Within LDA, HfTiI₈ (space group No. 3) (remark: doubtful: it includes the strain energy of another functional's geometry) is found to have a formation energy from the elements of -1.22 eV atom⁻¹.
Within rSCAN, ScVSi2 (space group Pmn21) (remark: doubtful: it includes the strain energy of another functional's geometry) is found to have a formation energy from the elements of -0.63 eV atom⁻¹.